{"formula": "In2AlPAs2", "sg": "Pm", "xc": "DFT (LDA)", "computed minimum direct band gap [eV]": 0.237}